According to rVV10, C14H4Se12 [P-1, No. 2] (on the lattice of C14H4S12) has a directionally averaged hole effective mass (harmonic mean) of 1.094 mₑ. At the SCAN level, Cd1 P1 S1 Sc1 [R3m, No. 160] shows a directionally averaged hole effective mass (harmonic mean) of 1.791 mₑ. At the r2SCAN meta-GGA level, S3 Se4 Zn7 [Imm2, No. 44] (+0.5% biaxial strain in the (001) plane) shows a directionally averaged hole effective mass (harmonic mean) of 0.372 mₑ, a strain-induced change in total energy of 0.257 meV per atom and a mean in-plane normal stress in the tension-positive convention of 0.435 GPa. At the rev-vdW-DF2 level, YOBr [R-3m] (on the lattice of YOCl) (remark: doubtful) shows a directionally averaged hole effective mass (harmonic mean) of 1.041 mₑ. At the MGGAC level, C19H14F6N2 [P-1, No. 2] (at 1.5 GPa) (remark: doubtful) shows a directionally averaged hole effective mass (harmonic mean) of 4.090 mₑ. According to r2SCAN meta-GGA, Cl3 Cs2 Hf1 I3 [Fmm2, No. 42] has a directionally averaged hole effective mass (harmonic mean) of 0.766 mₑ. At the LDA+U level, Ca2 Mn1 S3 [P-3m1, No. 164] (on the lattice of Ca2MgS3) shows a directionally averaged hole effective mass (harmonic mean) of 0.494 mₑ and a maximum atom-resolved spin moment of 4.607 Bohr magnetons. According to DFT (PBEsol), C1 Ge1 Si1 Sn1 [I2_12_12_1, No. 24] has a directionally averaged hole effective mass (harmonic mean) of 0.211 mₑ.